First-principles data

the reaction Ti(CH3)Cl3* → Ti(CH3)Cl2* + Cl* on Si-terminated C54-TiSi2(111) precovered with 3.7 N(CH3)2 per nm², 1.36 nm² cell by rev-vdW-DF2 (remark: this method missed its lab check on clean surfaces' barriers; the barrier may be far too high, as the path may not begin at the reactant's lowest pose; the saddle has no imaginary mode on a rigid slab; the surface itself rearranges; the layer rearranges into a higher form than its reference, and a lower one may exist) → activation barrier from the adsorbed reactant 1.29 eV, energy of the transition state relative to the gas-phase reactant 0.74 eV
elementary step CH3CCH* + * → CH3CC* + H* on NiAl(100) with Al termination by RPBE//rev-vdW-DF2 → activation barrier from the adsorbed reactant 1.40 eV, energy of the transition state relative to the gas-phase reactant -0.75 eV
reaction H2* → 2 H* on Al-terminated θ-CuAl2(001) precovered with 4.8 N(CH3)2 per nm², simulation cell of 1.46 nm² in the surface plane by r2SCAN+rVV10//rev-vdW-DF2 (remark: the same calculation in rev-vdW-DF2 missed its lab check on clean surfaces' barriers; the surface itself rearranges; the search may have missed a lower arrangement of the layer) → activation barrier from the adsorbed reactant 0.84 eV, reverse activation barrier from the separately adsorbed products 0.87 eV, energy of the transition state relative to the gas-phase reactant 0.80 eV, energy of the transition state less that on the clean surface, both relative to the gas 0.28 eV
the reaction Ni(CH2CHCH2)(Cp)* → Ni(Cp)* + CH2CHCH2* on Ni/Si-terminated NiSi(111) precovered with 5.2 Cl per nm², 1.16 nm² cell by r2SCAN+rVV10//rev-vdW-DF2 (remark: the same calculation in rev-vdW-DF2 missed its lab check on clean surfaces' barriers; the layer rearranges into a higher form than its reference, and a lower one may exist; the search may have missed a lower arrangement of the layer) → activation barrier from the adsorbed reactant 0.99 eV, energy of the transition state relative to the gas-phase reactant 0.25 eV
the reaction (MeCp)* → cyclo[C(CH2)CHCHCHCH]* + H* on Ir(100) by RPBE//rev-vdW-DF2 → activation barrier from the adsorbed reactant 0.67 eV
dissociation step *Ru(CO)5 → *Ru(CO)4 + *CO on the (0001) facet of Ru by rev-vdW-DF2 (remark: this method missed its lab check; a ligand is bound by another atom than usual; it probably has a faster way to split) → activation barrier from the adsorbed reactant 0.04 eV
decomposition of chemisorbed or physisorbed AlCl4 to surface-bound AlCl3 and Cl on Al/Ru-terminated RuAl(110) by r2SCAN+rVV10//rev-vdW-DF2 (remark: the same calculation in rev-vdW-DF2 missed its lab check; the slab's lower magnetic state isn't used) → activation barrier from the adsorbed reactant 0.19 eV
surface step BH2OC(CH3)(CHC(CH3)(O))* → BHOC(CH3)(CHC(CH3)(O))* + H* on the Co(0001) surface by rev-vdW-DF2 (remark: this method missed its lab check; a lower, chelated state may have been missed) → activation barrier from the adsorbed reactant 0.18 eV
decomposition of adsorbed Mo(acac)3 to adsorbed Mo(acac)2 and adsorbed acetylacetonate on the molybdenum (110) surface precovered with 24.0 boron atoms per square nanometer, 1.75 nm² cell, acac: acetylacetonate by optB88-vdW//rev-vdW-DF2 (remark: the same calculation in rev-vdW-DF2 missed its lab check on clean surfaces' barriers; the search may have missed a lower arrangement of the layer; DFT didn't follow the whole path) → activation barrier from the adsorbed reactant 0.54 eV, energy of the transition state relative to the gas-phase reactant -1.77 eV
decomposition of chemisorbed or physisorbed CH2CCH2 to surface-bound CH2CCH and H on Hf/N-terminated HfN(100) by r2SCAN+rVV10//rev-vdW-DF2 (remark: the same calculation in rev-vdW-DF2 missed its lab check) → activation barrier from the adsorbed reactant 1.23 eV, energy of the transition state relative to the gas-phase reactant -1.27 eV
reaction Rh(CH2CHCHCH2)(Cp)* → Rh(Cp)* + CH2CHCHCH2* on Rh(100) by rev-vdW-DF2 (remark: this method missed its lab check; an adsorbate's ring lies on the surface, and has nearly left its metal; it probably has a faster way to split) → activation barrier from the adsorbed reactant 0.67 eV
elementary step SiCl4* → SiCl3* + Cl* on the Si-terminated (10-12) surface of NbSi2 at a preadsorbed Si coverage of 13.7 nm⁻², simulation cell of 1.53 nm² in the surface plane by r2SCAN+rVV10//rev-vdW-DF2 (remark: the same calculation in rev-vdW-DF2 missed its lab check on clean surfaces' barriers; the layer has a lower arrangement that the search missed) → activation barrier from the adsorbed reactant 0.46 eV, energy of the transition state relative to the gas-phase reactant 0.01 eV
reaction Al(N(CH3)2)* → Al* + N(CH3)2* on Al/Cu-terminated η2-CuAl(001) (axes b < c < a) by r2SCAN+rVV10//rev-vdW-DF2 (remark: the same calculation in rev-vdW-DF2 missed its lab check) → activation barrier from the adsorbed reactant 1.20 eV
splitting of CH3C(CH3)NCHCH* into CH3C(CH3)N* and C2H2* on the Ni2Al3(10-11) surface with aluminum as the outermost layer by optB88-vdW//rev-vdW-DF2 (remark: the same calculation in rev-vdW-DF2 missed its lab check) → activation barrier from the adsorbed reactant 0.85 eV
surface step BHOC(CH3)(CHC(CH3)(O))* → BOC(CH3)(CHC(CH3)(O))* + H* on the Pt(111) surface by RPBE//rev-vdW-DF2 (remark: the saddle has no imaginary mode on a rigid slab) → activation barrier from the adsorbed reactant 0.09 eV
dissociation of adsorbed SiH2Cl2 into adsorbed SiHCl2 and H on the Co-covered, Si-terminated CoSi2(111) surface (5.4 Co nm⁻²), simulation cell of 1.12 nm² in the surface plane by rev-vdW-DF2 (remark: this method missed its lab check on clean surfaces' barriers; an adsorbed state may be short-lived; it may split as it lands) → activation barrier from the adsorbed reactant 0.00 eV
the reaction SiBr2Cl* → SiBrCl* + Br* on Si-terminated Mo5Si3(110) by r2SCAN+rVV10//rev-vdW-DF2 (remark: the same calculation in rev-vdW-DF2 missed its lab check; the saddle has no imaginary mode on a rigid slab; the saddle is mainly another motion than the bond's breaking) → activation barrier from the adsorbed reactant 0.21 eV
reaction AlH(CH3)2* → AlH(CH3)* + CH3* on Al-terminated γ-TiAl(110) precovered with 10.2 CH3 per nm², simulation cell of 1.37 nm² in the surface plane by RPBE//rev-vdW-DF2 (remark: the surface itself rearranges; an adsorbed state may be short-lived; it may split as it lands; the layer has a lower arrangement that the search missed; the layer rearranges into a higher form than its reference, and a lower one may exist; may include a further rebuilding of the surface; the reactant is unbound in this method, so this means little) → activation barrier from the adsorbed reactant 3.72 eV
surface reaction CH3CHC* → CH2CHC* + H* on aluminum-terminated D023-ZrAl3(110) by rev-vdW-DF2 (remark: this method missed its lab check) → activation barrier from the adsorbed reactant 1.18 eV
reaction Al(EtCp)Cl2* → AlCl2* + (EtCp)* on Al/Ir-terminated IrAl(110) by r2SCAN+rVV10//rev-vdW-DF2 (remark: the same calculation in rev-vdW-DF2 missed its lab check; an adsorbate's ring lies on the surface, and has nearly left its metal) → activation barrier from the adsorbed reactant 0.77 eV
CHNH2* dissociation into NH2* and CH* on the Si/Ti-terminated Ti5Si3(0001) surface by RPBE//rev-vdW-DF2 (remark: the program warned about an electronic state) → activation barrier from the adsorbed reactant 0.67 eV
the reaction Ti(cyclo[CCHCHCHCH])* → Ti* + cyclo[CCHCHCHCH]* on N/Ti-terminated TiN(100) by RPBE//rev-vdW-DF2 → activation barrier from the adsorbed reactant 2.91 eV
reaction SiHOC(CH3)(CHC(CH3)(O))* → acac* + SiH* on Sc/Si-terminated ScSi(010) (axes c < a < b), acac: acetylacetonate by rev-vdW-DF2 (remark: this method missed its lab check) → activation barrier from the adsorbed reactant 0.37 eV